Simulation summary

PbCu2O3 [Cmmm]
functional: MACE-MPA-0 (machine-learned potential)
volume per atom: 14.3 Å3/atom

monoclinic Rb2ZrCl4Br2 [C2/m, monoclinic]
functional: r2SCAN+SOC
volume per atom: 31.5 Å3/atom

monoclinic Mn3InGaAl [Pm, monoclinic]
functional: DFT (r2SCAN)
volume per atom: 15.5 Å3/atom

rhombohedral Mg2CdZnTe4 [R3m, rhombohedral]
functional: DFT (r2SCAN)
volume per atom: 32.8 Å3/atom

WRuNi2 [P4/mmm]
functional: MACE-MPA-0 (machine-learned potential)
volume per atom: 12.7 Å3/atom

monoclinic ZrMn3In6 [Pm, monoclinic]
functional: DFT (r2SCAN)
volume per atom: 20.6 Å3/atom

Ca3LaNi8 [R3m]
functional: DFT (r2SCAN)
volume per atom: 15.3 Å3/atom

tetragonal CaAuPb2 [P4/nmm, tetragonal]
functional: DFT (PBEsol)
volume per atom: 25.7 Å3/atom

trigonal Co2Pd3Ni [P3m1, trigonal]
functional: DFT (PBEsol)
volume per atom: 12.7 Å3/atom

triclinic Y2Pt2Ga3 [P-1, triclinic]
functional: DFT (PBEsol)
volume per atom: 18.5 Å3/atom

tetragonal CrAg8 [I4/mmm, tetragonal]
functional: PET-OMat-S (machine-learned potential)
volume per atom: 17.7 Å3/atom

Mg4LaCePtCu [Amm2]
functional: PET-OMat-S (machine-learned potential)
volume per atom: 23.0 Å3/atom